Simulation summary

aqueous [Au(C10H13N2O8)(OH)]⁻ (distorted square pyramidal, singlet, ligand bound by 2 amine N and 2 carboxyl O, protonated at carboxyl O; ligand, in any protonation state: ethylenediaminetetraacetate) was studied in B3LYP-D4/C-PCM with no outer waters, where its highest harmonic vibrational frequency equals 3757 cm⁻¹.
[Cd(C2H8N2)2(H2O)2]²⁺(aq) (distorted octahedral, singlet, ligand bound by 4 amine N; ligand, in any protonation state: ethylenediamine) was studied in B3LYP-D4/C-PCM with no outer waters, where its highest harmonic vibrational frequency equals 3839 cm⁻¹.
aqueous [Pd(C2O4)2]²⁻ (square planar, singlet, ligand bound by 4 carboxyl O; ligand, in any protonation state: oxalate) was studied in B3LYP-D4/C-PCM with no outer waters, where its highest harmonic vibrational frequency equals 1711 cm⁻¹.
Within B3LYP-D4/C-PCM with no outer waters, [VO(H2PO4)(H2O)4]⁺ in aqueous solution (distorted octahedral, doublet, ligand bound by 1 phosphoryl O, protonated at phosphoryl O ×2; ligand, in any protonation state: phosphate) is found to have a highest harmonic vibrational frequency of 3819 cm⁻¹.
the aqueous [VO(C4H4O6)(H2O)3] complex (distorted octahedral, doublet, ligand bound by 1 alcohol O and 1 carboxyl O, protonated at alcohol O and carboxyl O; ligand, in any protonation state: L-tartrate) was studied in B3LYP-D4/C-PCM with no outer waters, where its highest harmonic vibrational frequency equals 3813 cm⁻¹.
Within B3LYP-D4/C-PCM with no outer waters, aqueous [Cr(NO3)2(H2O)4]⁺ (octahedral, quartet, ligand bound by 2 O; ligand, in any protonation state: nitrate) is found to have a highest harmonic vibrational frequency of 3785 cm⁻¹.